First-principles data

r2SCAN shifted to the HSE06 gap gives AgTaO3 [No. 62] a refractive index at long wavelengths of 2.30, an electronic permittivity of 5.28, a refractive index at 589 nm of 2.39, a birefringence at long wavelengths of 0.004, a birefringence at 589 nm of 0.008 and a Abbe number of 18.